DFT results

Ag2B2SeS3 in C2, neutral S vacancy, site 4c at 0.26 0.22 0.35, S-rich by r2SCAN meta-GGA (remark: ends as Ag on S's site beside a vacancy of Ag) -> formation energy before geometry optimization 4.18 eV, change in net magnetic moment 0.0 μB
CaPtSi in P21/c, neutral Ca vacancy, Ca-rich by r2SCAN meta-GGA -> formation energy before geometry optimization 3.13 eV, change in net magnetic moment 0.0 μB